Calculations on Mn_4 supported on non-terminated Si(100) with a p(2×2) buckled-dimer structure (most stable structure located, not reacted with the substrate) with PBEsol (remark: the same calculation in r2SCAN+rVV10 missed its lab check; includes a change of depth between the clusters; its magnetic state differs between methods; the flat form isn't level) yield an E_2 + E_2 − E<sub>N</sub> (adsorbed clusters, N the total number of atoms) of 0.90 eV.